Formula & Symmetry & Case & Functional & Result & observed \\
\hline
NiCuAl$_{2}$ (110) & P4/mmm & film 6.2 angstroms in thickness & PBE & work function φ 4.64 eV & - \\
Ag5Pb2O6 & P-31m & neutral Pb-on-Ag antisite (3-fold site), 26-atom cell & PBEsol & near-Fermi-level density of states (DOS, window half-width ≈ 0.4 eV) 0.170 states/eV per atom & - \\
wurtzite SnC & P6$_{3}$mc & - & r2SCAN & calculated direct band gap 1.265 eV & - \\
MgAu2TiGe2 & R3m & - & PET-OMat-S (machine-learned potential) & formation energy from the elements -0.32 eV per atom & - \\
Cs$_{2}$PbCdBr$_{3}$Cl$_{3}$ & Pmmm & - & r2SCAN & volume per atom 35.3 Å³ per atom & - \\
HfO2 & P42/nmc & (100) surface, 7.1 Å film & HSE06@PBE & calculated direct band gap 5.553 eV & bulk HfO2 (phase not stated): smallest direct gap 5.9 eV \\
ScCu$_{3}$In$_{2}$O$_{6}$ & C2/m & point defect Sc$_{\mathrm{In}}$[0], 36-atom supercell, elemental reference states & PET-OMat-S (machine-learned potential) & ΔE$_{f}$ -4.91 eV & - \\
CuAuSn & I4/mmm & (001) surface, 13.0 Å film & LDA & near-Fermi-level density of states (DOS, window half-width ≈ 0.2 eV) 0.340 states/eV per atom & - \\
IrPt7 & Cmmm & In substituting for Ir, 1 in 4 & PET-MAD-S 1.6 (machine-learned potential) & substitution energy E$_{sub}$ -1.87 eV & - \\
Sr$_{2}$AlTaO$_{6}$ & C2/m & point defect Mg$_{\mathrm{Al}}$, 1 in every 4 substituted & PBEsol & a-axis lattice constant 9.587 Å; b 5.533 Å; lattice constant c 5.536 Å; average nearest-neighbor distance at the 6-coordinate dopant site 2.000 Å; volume change per atom 1.881 % & - \\
In$_{2}$GaAl$_{5}$N$_{8}$ & P3m1 & - & PBE & a-axis lattice constant 3.241 Å; lattice constant c 21.19 Å & - \\
BiSbSeTe$_{2}$ & P2/m & freestanding sheet, 1L nanosheet & rev-vdW-DF2 & formation energy from the elements -0.17 eV per atom & - \\